Computed values

Compound & Space group & System & Theory & Result \\
\hline
WSeS & P-3m1 & holes & HSE06 with spin–orbit coupling & thermoelectric power at room temperature and a carrier density of 1e+18 cm⁻³ 466 uV/K; thermoelectric power at room temperature and a carrier density of 1e+19 cm⁻³ 268 uV/K; thermoelectric power at room temperature and a carrier density of 1e+20 cm⁻³ 86 uV/K; thermoelectric power at room temperature and a carrier density of 1e+21 cm⁻³ 23 uV/K \\
Ba(OH)Cl & Pnma & - & r²SCAN & vibrational contribution to the free energy at 50 K 100 meV atom⁻¹; vibrational contribution to the free energy at 100 K 96 meV atom⁻¹; vibrational contribution to the free energy at 200 K 79 meV atom⁻¹; vibrational contribution to the free energy at 298 K 54 meV atom⁻¹; vibrational contribution to the free energy at 600 K -59 meV atom⁻¹; vibrational contribution to the free energy at 1000 K -262 meV atom⁻¹ \\